When the reaction HfCpCl3 → Hf(C5H5)Cl2* + Cl* (HfCpCl3 = trichloro(cyclopentadienyl)hafnium) at a full inhibitor layer of bis(dimethylamino)dimethylsilane (bound by SiMe2(NMe2)2 → SiC4H12N* + C2H6N*; 1.3 per nm²) on bare W(110) (1.48 nm² cell) is calculated with r2SCAN+rVV10, the reacting Hf-Cl distance at the transition state is 3.22 Å and the reacting Cl-W distance at the transition state is 2.72 Å.